First-principles data

PBEsol gives K3AgF4 in P63/mmc a cell volume per atom of 17.3 Å^3/atom.
PET-OMat-S (machine-learned potential) predicts that orthorhombic CGe<sub>3</sub> in Imm2, no. 44 has a Voigt–Reuss–Hill shear modulus of 24.06 GPa, a VRH-averaged elastic modulus E of 64.58 GPa, an isotropic Poisson ratio (VRH) of 0.342, a hardness (Vickers, empirical estimate) of 3.633 GPa, a polycrystalline longitudinal sound velocity of 4.347 km/s and a shear sound speed (polycrystalline) of 2.130 km/s.
PBEsol predicts that orthorhombic BNi<sub>2</sub>Pt in Cmcm, no. 63 (remark: without LO-TO splitting) has a top zone-centre optical mode of 577 cm⁻¹.
PBEsol gives orthorhombic AgCs<sub>2</sub>CuO<sub>4</sub> in Amm2, no. 38 a bulk elastic modulus of 31 GPa.